Ge3N4 (P63/m), β-Si3N4-type structure, in shear on (0001) along [-12-10], other stresses relaxed by DFT (r2SCAN) (remark: on a k-mesh that may miss the band edges) => computed energy gap Eg at a shearing strain of 17.5% 2.24 eV, computed energy gap Eg at a shearing strain of 21% 2.08 eV, computed energy gap Eg at a shearing strain of 24.5% 1.80 eV, computed energy gap Eg at a shearing strain of 24.9% 1.75 eV
Ge (Fd-3m), cleavage through a sheet of Sn on Ge sites in the (111) plane, 1.79 Sn per nm² or 1 per 4 primitive cells of the plane, neutral cell, cut between atomic planes 2.46 Å apart by DFT (r2SCAN) (remark: on a k-mesh that may miss the band edges) => computed Eg with the two halves rigidly pulled apart by 0.25 Å 0.09 eV, computed Eg with the two halves rigidly pulled apart by 0.45 Å 0.00 eV, computed Eg with the two halves rigidly pulled apart by 0.6 Å 0.00 eV, computed Eg with the two halves rigidly pulled apart by 0.65 Å 0.00 eV, computed Eg with the two halves rigidly pulled apart by 0.9 Å 0.00 eV, computed Eg with the two halves rigidly pulled apart by 1.4 Å 0.00 eV
InAs (F-43m), in compression along [110], other stresses relaxed by HSE06 on r2SCAN geometries (remark: past the first instability in r2SCAN; on a coarse k-mesh that may miss the band edges) => band gap at the r2SCAN maximum stress 0.00 eV
CdTe (F4̄3m), in tension along [210], other stresses relaxed by HSE06 on r2SCAN geometries (remark: on a coarse k-mesh that may miss the band edges) => band gap at the r2SCAN maximum stress 1.02 eV
GaSb (F4̄3m), under a constant hydrostatic tension of 2 GPa, in shear on (111) along [11-2], other stresses relaxed, stress and strain counted from the hydrostatic state by HSE06 on r2SCAN geometries (remark: on a coarse k-mesh that may miss the band edges) => band gap at the r2SCAN maximum stress 0.00 eV
LiTaO₃ (R3c), LiNbO3-type structure, in biaxial tension in (0001), equal strains in the plane, free along its normal by HSE06 on r2SCAN geometries (remark: the structure may change to another form before the highest stress; past the first instability in r2SCAN; on a coarse k-mesh that may miss the band edges) => band gap at the r2SCAN maximum stress 3.92 eV
InP (F4̄3m), ordered alloy with S on 1 of 8 P sites, neutral In8P7S cell of symmetry F-43m, in tension along [111], other stresses relaxed by HSE06 on r2SCAN geometries (remark: on a coarse k-mesh that may miss the band edges) => bandgap between the highest occupied and lowest unoccupied states at the maximum of the r2SCAN stress–strain curve (zero if the guest species contributes free carriers) 0.00 eV
GaN (P6₃mc), ordered alloy with Sc on 1 of 8 Ga sites, wurtzite structure, neutral Ga7ScN8 cell of symmetry P3m1, in tension along [0001], other stresses relaxed by HSE06 on r2SCAN geometries (remark: on a coarse k-mesh that may miss the band edges) => bandgap between the highest occupied and lowest unoccupied states at the maximum of the r2SCAN stress–strain curve (zero if the guest species contributes free carriers) 2.10 eV
InN (P6₃mc), wurtzite structure, in tension along [2-1-10], other stresses relaxed by HSE06 on r2SCAN geometries (remark: on a coarse k-mesh that may miss the band edges) => band gap at the r2SCAN maximum stress 0.16 eV
SiO₂ (P3₁21), cleavage on the (11-20) plane, α-quartz structure, a corrugated cut whose sides interlock by 1.05 Å, with O outermost on both sides by DFT (r2SCAN) (remark: on a k-mesh that may miss the band edges) => computed Eg with the two halves rigidly pulled apart by 0.15 Å 6.41 eV, computed Eg with the two halves rigidly pulled apart by 0.3 Å 6.02 eV, computed Eg with the two halves rigidly pulled apart by 0.45 Å 5.45 eV, computed Eg with the two halves rigidly pulled apart by 0.56 Å 4.94 eV, computed Eg with the two halves rigidly pulled apart by 0.6 Å 4.73 eV, computed Eg with the two halves rigidly pulled apart by 0.8 Å 3.65 eV
In₂O₃ (Ia3̄), bixbyite-type structure, in tension along [110], other stresses relaxed by DFT (r2SCAN) (remark: on a k-mesh that may miss the band edges) => computed band gap at 0% tensile strain 1.65 eV, computed band gap at 1% tensile strain 1.63 eV, computed band gap at 2.5% tensile strain 1.59 eV, computed band gap at 5% tensile strain 1.52 eV, computed band gap at 7.5% tensile strain 1.44 eV, computed band gap at 10% tensile strain 1.35 eV